Calculated properties

LiScS2 in No. 156, temperature: 300, grain: 20 by r2SCAN+rVV10 => lattice thermal conductivity κL in the c direction at room temperature from the phonon BTE with the r2SCAN functional 6.43 W/m·K
SnS in P4/nmm by optB86b-vdW => formation energy -0.4 eV atom⁻¹; vs experimental value: SnS (Pnma): formation enthalpy -100 kJ/mol (298 K)